First-principles data

Within PET-OMat-S (machine-learned potential), the (10-10) surface of Ag5Al (P-62m) (12.8 Å film) is found to have a surface energy of 0.89 J/m2. Within HSE06, tetragonal BeHg₃Te₄ (I4̄2m, #121) is found to have a calculated widest gap near the Fermi level of 0.799 eV and a calculated gap between filled and empty levels of 0.799 eV. The neutral point defect V_Ti in tetragonal C₃TiZr₂ (I4/mmm, #139) (30-atom cell, from the pure elements) was studied in MACE-MPA-0 (machine-learned potential), where its formation energy equals 7.06 eV. Within PBEsol, Se substituting for Cl (2-fold site) in CsSrCl3 (P4/mbm) (1 in 18) is found to have a net spin moment of the cell of 1 μB and a largest spin moment on one atom of 0.710 μB.